Calculated properties

According to transition-state theory on rev-vdW-DF2//r²SCAN+rVV10 (no better than guessing on published processes), the initial uptake of bis(cyclopentadienyl)ruthenium after the inhibitor ethanol (100 Pa; a layer with a one-molecule gap in each cell wherever it stays) on bare TiN(100) versus amorphous Si3N4 with 4.3 NH2 and 4.3 NH per nm² (precursor at 10 Pa) (remark: this method missed its lab check on sticking probabilities; first steps on ideal surfaces, not a film's selectivity; one patch of a glass that a learned potential made; the limits are for a further step that takes 1 s or no time; the slab has a lower form; this approach missed its lab check on selectivity; uptake on Si3N4 is rough; uptake on TiN(100) may be too low) has a lower limit of log10 of the uptake rate on TiN(100) over that on Si3N4 (150 °C) of -13.0, a lower limit of log10 of the uptake rate on TiN(100) over that on Si3N4 (250 °C) of -12.7, a lower limit of log10 of the uptake rate on TiN(100) over that on Si3N4 (350 °C) of -12.5, a upper limit of log10 of the uptake rate on TiN(100) over that on Si3N4 (150 °C) of -1.1, a upper limit of log10 of the uptake rate on TiN(100) over that on Si3N4 (250 °C) of -0.7 and a upper limit of log10 of the uptake rate on TiN(100) over that on Si3N4 (350 °C) of -0.5.